A N_i center in α-gallia (R-3c) was studied in r2SCAN (remark: the spin is unsure; a lower state may be missing), where its μ_N in the PAW sphere at defect charge state q = 0 equals 0.34 μB.